Calculated properties

HgCdSe2 [Pmn21] / r2SCAN+rVV10 / energy above hull 18 meV/atom / cohesive energy 2.34 eV/atom / density 6.81 g/cm³ / formation energy with spin-orbit coupling -0.477 eV/atom
molybdenum trioxide [Pc, #7] / DFT-r2SCAN / nearest neighbours (Mo–O) 1.75 Å
Fe-Co compound Fe2Co3 [I4/mmm, #139] / DFT-r2SCAN / vibrational free energy (50 K) 43 meV/atom / vibrational free energy (100 K) 41 meV/atom / vibrational free energy (200 K) 30 meV/atom / vibrational free energy (298 K) 10 meV/atom / vibrational free energy (600 K) -96 meV/atom / vibrational free energy (1000 K) -293 meV/atom
Sr2BN2F [Pnma], holes / r2SCAN+SOC / Seebeck coefficient at 600 K (doping 1e+18 per cm³) 632 μV/K / Seebeck coefficient at 600 K (doping 1e+19 per cm³) 434 μV/K / Seebeck coefficient at 600 K (doping 1e+20 per cm³) 240 μV/K / Seebeck coefficient at 600 K (doping 1e+21 per cm³) 77 μV/K
huntite-type yttrium gallium borate [R32, #155], electrons as charge carriers / r2SCAN+SOC / Seebeck coefficient at 600 K (doping 1e+18 per cm³) -585 μV/K / Seebeck coefficient at 600 K (doping 1e+19 per cm³) -390 μV/K / Seebeck coefficient at 600 K (doping 1e+20 per cm³) -219 μV/K / Seebeck coefficient at 600 K (doping 1e+21 per cm³) -88 μV/K
ordered Mg0.5Zn0.5Te [Pmn2_1, #31], 300 K / r2SCAN+rVV10 / frequency below which heat is carried in 100 nm grains (50%) 47 cm-1 / frequency below which heat is carried in 100 nm grains (90%) 88 cm-1
Ca3AsCl3 [Pm-3m, #221], electrons as charge carriers / HSE06+SOC / highest power factor over relaxation time (300 K) 12 ×10¹⁰ W/(m K² s) / highest power factor over relaxation time (600 K) 34 ×10¹⁰ W/(m K² s) / highest power factor over relaxation time (900 K) 62 ×10¹⁰ W/(m K² s)
samarium aluminum carbide (Sm3AlC) [Pm-3m, #221], electrons as charge carriers / r2SCAN+SOC (remark: The undoped crystal's own electrons and holes change the coefficient by 10 μV/K or more up to 10²¹ per cm³ at 300 K, up to 10²¹ at 600 K and up to 10²¹ at 900 K, and the second set's often at heavier doping and lower temperature too. Those values, of which some even have their sign reversed, hang on the overlap, and on giving electrons and holes the same relaxation time. r2SCAN can close a real gap) / Seebeck coefficient at 300 K (doping 1e+18 per cm³) 11 μV/K / Seebeck coefficient at 300 K (doping 1e+19 per cm³) 10 μV/K / Seebeck coefficient at 300 K (doping 1e+20 per cm³) -3 μV/K / Seebeck coefficient at 300 K (doping 1e+21 per cm³) -52 μV/K
Zr-Pd-Ga-Bi compound Zr2Pd2GaBi [I-42d, #122], 300 K / DFT-r2SCAN / lattice thermal conductivity 7.3 W/(m K) / isotopically pure lattice thermal conductivity 7.4 W/(m K) / lattice thermal conductivity in 100 nm grains 3.8 W/(m K) / lattice thermal diffusivity 3.9 mm²/s / isochoric heat capacity 1.88 MJ/(m³ K) / heat capacity weighted anharmonic linewidth percent of frequency 0.56
DySBr [Pmmn, #59], 600 K / r2SCAN+rVV10 / median free path (heat carriers) 6.2 nm / median speed (heat carriers) 1.8 km/s / median lifetime (heat carriers) 3.9 ps
CsBeF3 [Pnma], electrons / HSE06+SOC / Seebeck coefficient at 300 K (doping 1e+18 per cm³) -409 μV/K / Seebeck coefficient at 300 K (doping 1e+19 per cm³) -218 μV/K / Seebeck coefficient at 300 K (doping 1e+20 per cm³) -72 μV/K
ScPtP [Pnma], holes / r2SCAN+SOC (remark: The undoped crystal's own electrons and holes change the coefficient by 10 μV/K or more up to 10²⁰ per cm³ at 300 K, up to 10²¹ at 600 K and up to 10²¹ at 900 K, and the second set's often at heavier doping and lower temperature too. Those values, of which some even have their sign reversed, hang on the overlap, and on giving electrons and holes the same relaxation time. r2SCAN can close a real gap. HSE06 gives these bands no gap) / Seebeck coefficient at 600 K (doping 1e+18 per cm³) -10 μV/K / Seebeck coefficient at 600 K (doping 1e+19 per cm³) -9 μV/K / Seebeck coefficient at 600 K (doping 1e+20 per cm³) 3 μV/K / Seebeck coefficient at 600 K (doping 1e+21 per cm³) 54 μV/K